DFT results

HSE06 hybrid DFT run on triclinic (OF2)(PF5) (space group P1) finished: computed band gap = 6.34 eV
r2SCAN meta-GGA run on Zr2Se2S (space group Fddd) finished: volume = 22.2 Å³/atom
HSE06 hybrid DFT run on o-Zr3N4 finished: static permittivity = 51.4; vs measured: Zr3N4 (amorphous): static permittivity 36 (film, grown by atomic layer deposition)
r²SCAN+rVV10 run on cubic In3TaSe4 (space group I-43m) finished: bulk modulus = 25 GPa
an optimally tuned hybrid with spin-orbit coupling run on trigonal W2Si3O12 (space group P321) finished: computed band gap = 4.52 eV
r²SCAN with the gap of G₀W₀@r²SCAN, with independent particles run on NiO2 (space group Pnma), gap: G0W0, wavelength: 365, period: 100, width: 30, height: 150 finished: film's refractive index n at 365 nm = 3.27, film's extinction coefficient k at 365 nm = 2.94
r2SCAN meta-GGA run on rhombohedral Na2Li2BaBi2 (space group R-3m) finished: computed Kane energy of the transition across the least direct gap = 3.47 eV
r²SCAN+D4 run on trigonal TeSe (space group P3221) finished: net moment = 0.00 μB/atom